1. MgCd4HgSe3S3 (Cm): r²SCAN Se–neighbour distance averaged over the 4 closest atoms 2.634 Å, S–neighbour distance averaged over the 4 closest atoms 2.553 Å
2. ordered ZnSe<sub>0.75</sub>S<sub>0.25</sub> (#8): GGA-PBEsol Se–neighbour distance averaged over the 4 closest atoms 2.433 Å, S–neighbour distance averaged over the 4 closest atoms 2.351 Å